Simulation summary

With GGA-PBEsol, we obtain for AgBSe2 in I-42d (remark: doubtful: the cell is unstable against strain in DFT) an elastic constant C11 of 125.7 GPa, an elastic constant C12 of 75.13 GPa, an elastic constant C13 of 71.71 GPa, an elastic constant C33 of 90.27 GPa and an elastic constant C44 of -21.31 GPa.